DFT results

1. monoclinic C12H8AuN5O3 (C2), +1.5% isotropic strain within the (001) plane: MGGAC theoretical minimum direct band gap 1.601 eV
2. orthorhombic ordered Rb2Al2.5In0.5 (Imm2), +1% isotropic strain within the (001) plane: DFT-HSE06 theoretical minimum direct band gap 0.642 eV